We ran PBEsol on BAl3As3Sb in Ima2 and found that its calculated bandgap energy is 0.00 eV.